Computed values

Formula, Space group, Case, Method, Average outward movement of the atoms coordinating the defect site [Å], Greatest distance moved by any host atom [Å]
ordered Zn₀.₇₅Cd₀.₂₅As₂, "C222, no. 21", "neutral antisite Cd on the Zn sublattice (CdZn) (site 2 of 2), 24-atom cell", DFT-r2SCAN, 0.124, 0.127
LiF, Fm-3m, "neutral F vacancy, 32-atom cell", DFT-PBEsol, 0.039, 0.039
Ta3Ti2C5, C2/m, "neutral C vacancy (site 3 of 3), 30-atom cell", DFT-PBEsol, 0.084, 0.088
Ti₂CN, "R3̄m, no. 166", "neutral Ti vacancy (VTi) (next to 3 C and 3 N), 32-atom cell", DFT-PBE, 0.069, 0.110